Simulation summary

At the r2SCAN level, antipolar orthorhombic (Pbca) HfO2 (clamped to the polar phase's (111) plane at +3% biaxial strain, in its own lowest orientation) (remark: not checked against measurements) shows a film energy relative to the polar orthorhombic phase (Pca2_1) film of 6.0 meV per formula unit.